Computed values

According to HSE06, Cu on Zr's site in HfZrO4 (P21) (an ordered alloy) has a nearest-neighbour Cu–O distance, charge state -2 of 1.96 Å, an off-center displacement of Cu (charge state -2) of 0.28 Å, a nearest-neighbour Cu–O distance, charge state -3 of 1.93 Å and an off-center displacement of Cu (charge state -3) of 0.91 Å.